First-principles data

We ran MACE-MPA-0 (machine-learned potential) on Al$_3$BCo$_6$Y$_2$ (space group #187) (-2% uniaxial strain along [0001]) and found that its volume is 13.9 Å³/atom.
When AlBN$_4$Y$_2$ (space group #187) (on the lattice of In2AlBN4) is calculated with r2SCAN, the computed band gap is 0.00 eV.
When Y2FeC (space group Immm) (-1% biaxial strain in the (001) plane) is calculated with r2SCAN, the magnetic moment is 0.34 μB/atom.
We ran PBEsol on C$_2$Ga$_2$MnV$_3$ (space group #164) (P-3m1 order with 17% unlike pairs) and found that its formation energy is -0.46 eV/atom.
When Ca$_2$Cu$_2$Mg (space group #71) is calculated with r2SCAN, the bulk modulus is 42 GPa.
We ran MACE-MPA-0 (machine-learned potential) on titanium oxyfluoride (space group #123) and found that its bulk modulus is 133 GPa.
We ran r2SCAN on Al$_4$NbRu$_5$ (space group #123) (at 6 GPa) and found that its computed band gap is 0.00 eV.
We ran PBEsol on BIr$_3$Sm (space group #221) and found that its lattice constant a is 4.209 Å, its density is 16.43 g/cm³ and its mean distance to the nearest neighbour is 2.279 Å.
When Zr2PbP (space group P63/mmc) (-0.5% biaxial strain in the (10-10) plane) is calculated with r2SCAN, the computed band gap is 0.00 eV.
When ordered Ga$_{0.8}$Al$_{0.2}$P (space group #119) (at 6 GPa) is calculated with PBEsol, the volume is 19.0 Å³/atom.
When La$_2$Sb$_2$Te$_3$ (space group #166) is calculated with rVV10, the volume is 34.7 Å³/atom.
When K$_2$PdS$_2$ (space group #36) is calculated with r2SCAN, the lowest optical phonon at the zone centre (negative if imaginary) is 24.43 cm⁻¹.